DFT results

compound	space group	system	theory	remark	isotropic component of the aluminum-27 hyperfine interaction [MHz]	²⁷Al anisotropic hyperfine constant b (A∥ = a + 2b) [MHz]
wurtzite aluminum nitride	P63mc, no. 186	strontium-for-aluminum substitution (SrAl), charge 0, spin 1/2, about Cs symmetry, nucleus: Al with 4 N at 1.87 to 1.90 Å, 3.2 Å from the atom with the most spin, mean of 2 alike	DD-PBE0 on HSE06 geometries	the isotropic part lacks core polarization	1.10	0.52
α-aluminum oxide	R-3c, no. 167	tantalum interstitial (Ta_i), charge +1, spin 1, about S6 symmetry, nucleus: Al with 6 O at 1.82 to 2.01 Å, 2.87 Å from the atom with the most spin, mean of 6 alike	PBEsol on HSE06 geometries	the isotropic part lacks core polarization	4.51	0.69